Computed values

* trigonal MgCdZnO3 (P-3m1): DFT (PBEsol) (remark: without LO-TO splitting) highest optical phonon frequency at Γ 587 cm^-1
* PSCl (P3m1): rev-vdW-DF2 heat of formation -0.32 eV atom⁻¹
* SrTaIr2Al (I-4m2), on the lattice of SrHfIr2Al: DFT (PBEsol) basal-plane ρe-ph at 300 K 42.18 μΩ·cm, c-axis ρe-ph at 300 K 51.65 μΩ·cm, EPC constant λ 0.411, average distance an electron travels between collisions at 300 K 4.147 nm
* orthorhombic TiNiAl2 (Cmcm): PET-OMAD-S (machine-learned potential) Hill-averaged shear modulus GH 63.73 GPa, isotropic Young's modulus in the Voigt–Reuss–Hill (VRH) scheme 164.0 GPa, Poisson's ratio from the Hill-averaged bulk and shear moduli 0.287, aggregate compressional wave velocity VP 6.747 km s⁻¹, polycrystalline shear wave velocity 3.690 km s⁻¹, Debye temperature from elastic constants 505.4 K
* rhombohedral CsBaBr3 (R-3c), on the lattice of CsPbBr3: DFT (PBEsol) highest zone-center phonon frequency of the computed cell 176.6 cm^-1
* rhombohedral In2Al2PSb3 (R3m), -2% biaxial strain in the (0001) plane: HSE06 hybrid DFT cell volume per atom 28.8 Å^3/atom
* tetragonal Sc2Al3 (P4/m): DFT (PBEsol) bulk modulus 82 GPa
* HfPtGa (P63/mmc): HSE06 hybrid DFT theoretical bandgap energy 0.00 eV
* trigonal Se (P3121): r2SCAN+D3(BJ) (remark: doubtful: two programs disagree under rev-vdW-DF2) theoretical bandgap energy 1.11 eV [expt.: band gap 1.8 eV (298 K)]
* tetragonal Zr2PdIn (P4/mmm): SevenNet-l3i5 (machine-learned potential) bulk modulus 78 GPa
* CuPt-ordered InAlP2, -2% biaxial strain in the (0001) plane: HSE06 hybrid DFT cell volume per atom 22.3 Å^3/atom
* tetragonal YTiIr2Al (I-4m2): r2SCAN meta-GGA heat of formation -0.98 eV atom⁻¹
* cubic SrPbFeNbO6 (F-43m): r2SCAN meta-GGA (remark: not the ground state) heat of formation -2.40 eV atom⁻¹
* monoclinic InGaAl2Sb2As2 (Cm), +3.6% uniaxial strain along [010]: HSE06 hybrid DFT longest Sb–neighbour distance in the first coordination sphere 2.808 angstrom, average transverse strain -0.882 %
* orthorhombic Na2InI3 (Immm): DFT-LDA cell volume per atom 33.9 Å^3/atom
* tetragonal MnCo3Ga4 (P4/mmm), +1% uniaxial strain along [001]: r2SCAN meta-GGA softest optical mode frequency at q = 0 (negative if unstable) 87.45 cm^-1
* wurtzite ZnTe (P63mc), -1.2% biaxial strain in the (0001) plane: Stillinger-Weber (force field) strain energy per atom 2.158 meV/atom, mean in-plane normal stress in the tension-positive convention -1.042 GPa
* trigonal Fe2PdAl3 (P-3m1): MACE-MPA-0 (machine-learned potential) Hill-averaged shear modulus GH 74.09 GPa, isotropic Young's modulus in the Voigt–Reuss–Hill (VRH) scheme 188.6 GPa, highest zone-center phonon frequency of the computed cell 299.6 cm^-1, mixing enthalpy with respect to Pm-3m FeAl and Pm-3m PdAl 28.32 meV/atom, Poisson's ratio from the Hill-averaged bulk and shear moduli 0.273, aggregate compressional wave velocity VP 6.008 km s⁻¹
* YNi2Si2 (I4/mmm), +2% biaxial strain in the (110) plane, other dimensions held: r2SCAN meta-GGA average DOS within approximately ±0.2 eV of the Fermi level 0.616 states/eV per atom, strain energy per atom 11.93 meV/atom, mean in-plane normal stress in the tension-positive convention 6.048 GPa
* Li2SnO3 (Cmmm): WC (remark: doubtful) mh* (harmonic average over directions) 1.411 mₑ
* triclinic HfZrSSe2Te (P1): rVV10 theoretical bandgap energy 0.00 eV
* cubic CrMn2Ni (Fm-3m), +1.2% biaxial strain in the (001) plane: PBEsol+SOC (remark: doubtful) average DOS within approximately ±0.2 eV of the Fermi level 1.102 states/eV per atom, largest local spin magnetic moment μ_spin 2.447 Bohr magnetons, largest orbital moment magnitude on any atom 0.042 Bohr magnetons
* trigonal SnGeSi (P3m1): optB88-vdW heat of formation 0.10 eV atom⁻¹
* triclinic ZnTlAlSeTe3 (P1): HSE06 hybrid DFT cell volume per atom 31.3 Å^3/atom
* tetragonal Ti4C3N (P4/mmm): HSE06 hybrid DFT average DOS within approximately ±0.2 eV of the Fermi level 0.190 states/eV per atom
* Y3GeSe2 (C2/m): r2SCAN meta-GGA unit-cell parameter a 7.101 angstrom, unit cell dimension b 12.39 angstrom, length of lattice vector c 4.118 angstrom, volumetric mass density 5.590 g/cm3, avg. NN distance rNN 2.868 angstrom, average distance from Se to its 6 nearest neighbors 2.936 angstrom
* hexagonal K2HfH6 (P-62m): r2SCAN meta-GGA softest optical mode frequency at q = 0 (negative if unstable) 87.33 cm^-1, relative permittivity εr (electronic contribution, averaged over directions) 3.531, mean long-wavelength refractive index 1.879, Δn (ne − no) 0.181
* L12 PtPd3, -1% biaxial strain in the (001) plane: HSE06 hybrid DFT softest optical mode frequency at q = 0 (negative if unstable) 131.5 cm^-1
* orthorhombic Cs3NbO2S2 (Imm2): r2SCAN meta-GGA cell volume per atom 35.5 Å^3/atom
* orthorhombic InAl5PAs5 (Pmm2), at 8 GPa: DFT (PBEsol) cell volume per atom 21.2 Å^3/atom
* hexagonal Sc2N (P63mc): r2SCAN+D3(BJ)-ATM cell volume per atom 15.9 Å^3/atom
* orthorhombic MoVB4 (Immm): DFT (PBEsol) aggregate compressional wave velocity VP 9.513 km s⁻¹, polycrystalline shear wave velocity 5.618 km s⁻¹, Debye temperature from elastic constants 920.0 K